Simulation summary

formula, space group, method, ρ [g/cc], decomposition energy ΔE_d (compound minus competing phases) [meV/atom], cohesion energy [eV per atom]
trigonal cesium hexachlorocerate(IV) (Cs2CeCl6), P-3m1, r²SCAN+rVV10, 3.60, -90, 3.96
TcP3, Pnma, r²SCAN, 5.14, -3, 4.63